Calculated properties

B₃NSc₃ in P3̄m1 (spin-orbit: if heavy) was studied in phonons alone in r²SCAN, at 300 K, where its phonon-limited electrical resistivity at 300 K (r2SCAN, including any spin-orbit correction) equals 18.24 μΩ·cm and its electronic mean free path ℓ at T = 300 K from r²SCAN, with any spin–orbit coupling correction included equals 11.4 nm.